N4Nb2TaV (R3m), under 1.5 GPa pressure / PBEsol / DOS within ~0.2 eV of EF: 0.597 states/eV per atom
Co5Rh (Pmm2), on the lattice of Ru5Rh / PBE / computed E_gap: 0.0 eV
L10 CuNi, +1% [100] uniaxial strain / MEAM (force field) (remark: without LO-TO splitting) / highest optical phonon frequency at Γ: 276 cm^-1
B2Cr7Y3 (P63/mmc) / PBE / volume: 14 A^3/atom
ordered Bi2Te1.5Se1.5, nanosheet / PBE0@PBE / computed lowest direct bandgap: 2.362 eV
BiSbSe3, nanosheet / PBE0@PBE / E_vac − E_VBM: 6.3 eV
InI, sheet, +1% uniaxial strain in its plane, at right angles to a shortest lattice vector, other dimensions held / GLLB-SC (remark: doubtful) / electron effective mass m*: 0.26 m_0
C2ScTi (R-3m), +2% [0001] uniaxial strain, lateral dimensions fixed / RPBE / DOS within ~0.2 eV of EF: 0.435 states/eV per atom / avg. Fermi velocity vF: 5.561 10⁵ m/s
tetragonal perovskite NO2SrTa / PET-MAD-S 1.6 (machine-learned potential) / Debye temperature (elastic): 546.0 K
AuCuSnBi (P3m1) / PBEsol / formation energy: -0.1 eV atom⁻¹
cesium peroxide (CsO) (Immm) / PBE / mh* (harmonic average over directions): 1.996 m_0
S8SnTiZr2 (C2/m) / PET-MAD-S 1.6 (machine-learned potential) / bulk modulus B0: 46 GPa